DFT results

Calculations on a near-interfacial V_O center in the Al2O3 (amorphous)/β-Ga2O3(-201) stack (1.1 angstroms inside the Al2O3 (amorphous) from interface 1) with DFT-HSE06 (remark: one site in one model; a metastable level; this method missed its lab check) yield an E(+1/0) − EV(β-Ga2O3) of 3.32 eV.